Computed values

chalcopyrite AgAlTe$_2$, Ag-site W (WAg), 1 out of 8 / DFT-HSE06 (remark: doubtful: it includes the strain energy of another functional's geometry) / substitution energy E$_{sub}$ 5.44 eV
Sr$_3$HfGe$_2$O$_9$ [P-3m1], O-site Se (SeO) (next to 1 Ge and 1 Hf), 1 out of 27 / DFT-PBEsol / substitution energy E$_{sub}$ 5.63 eV
Mn$_{23}$C$_6$ [Fm-3m], C-site Ge (GeC), 1 out of 6 / DFT-r2SCAN (remark: doubtful: it includes the strain energy of another functional's geometry) / substitution energy E$_{sub}$ 1.64 eV
Sc$_2$InGaN$_4$ [Pmmm], N-site C (CN) (next to 2 Ga and 4 Sc), 1 out of 16 / rev-vdW-DF2 (remark: doubtful: it includes the strain energy of another functional's geometry) / substitution energy E$_{sub}$ 3.86 eV
2H-BaNiO3, Se substituting for Ni, 1 out of 6 / DFT-HSE06 (remark: doubtful: it includes the strain energy of another functional's geometry) / substitution energy E$_{sub}$ -0.44 eV
ZrV2Te6, Bi substituting for Te (next to 2 V and 1 Zr) in a sheet, 1 in 18 / MACE-MPA-0 (machine-learned potential) / substitution energy E$_{sub}$ 1.11 eV
Mo$_2$RhCo [P4/mmm], Mo-site Nb (NbMo), 1 out of 16 / DFT-PBEsol / substitution energy E$_{sub}$ -0.36 eV
MgHgSi$_2$As$_4$ [I-4], As-site Se (SeAs), 1 out of 20 / PET-OMAD-S (machine-learned potential) / substitution energy E$_{sub}$ -0.33 eV